| Crystal | Space group | Case | Theory | Result |
|---|---|---|---|---|
| Ni2Si2Zr | I4/mmm | - | HSE06 | mean density of states in a window of roughly ±0.2 eV centred on E_F 0.365 states/eV per atom |
| Ti2TaAl5 | Pmm2 | - | r2SCAN+rVV10 | mean density of states in a window of roughly ±0.2 eV centred on E_F 0.426 states/eV per atom |
| Ta3TiW4 | Cmmm | - | HSE06 | mean density of states in a window of roughly ±0.2 eV centred on E_F 0.756 states/eV per atom |
| Cl6MoNa | R-3 | - | SCAN | mean density of states in a window of roughly ±0.2 eV centred on E_F 0.585 states/eV per atom; spin polarization near E_F 100 %; largest on-site spin moment 0.954 μB |
| SrMgZnGa2 | I-4m2 | at 3 GPa | optB88-vdW | mean density of states in a window of roughly ±0.2 eV centred on E_F 0.411 states/eV per atom |
| Mo3Rh | Pm-3n | - | HSE03+SOC | mean density of states in a window of roughly ±0.2 eV centred on E_F 1.111 states/eV per atom |
| HfSbZn2 | I-4m2 | - | HSE06 | mean density of states in a window of roughly ±0.2 eV centred on E_F 0.270 states/eV per atom; average Fermi velocity 6.874 10⁵ m/s |
| InNb6Sn | Pm-3 | under uniaxial strain of +2% in the [001] direction, other dimensions fixed | r²SCAN | mean density of states in a window of roughly ±0.2 eV centred on E_F 1.389 states/eV per atom; strain energy 4.075 meV atom⁻¹; σ (uniaxial, tension positive) 3.797 GPa |
| AgCa2Zn2 | Immm | - | PBEsol+SOC | mean density of states in a window of roughly ±0.2 eV centred on E_F 0.572 states/eV per atom |
| B5N3Sb2 | Imm2 | - | HSE06 | mean density of states in a window of roughly ±0.2 eV centred on E_F 0.123 states/eV per atom |
| MnCo4Ga3 | R-3m | - | LDA | mean density of states in a window of roughly ±0.2 eV centred on E_F 0.549 states/eV per atom; spin polarization near E_F 46.45 %; largest on-site spin moment 2.887 μB |
| GaPt3 | Pm-3m | at the lattice parameters of Pt3Pb | r²SCAN | mean density of states in a window of roughly ±0.2 eV centred on E_F 0.807 states/eV per atom; average Fermi velocity 3.202 10⁵ m/s |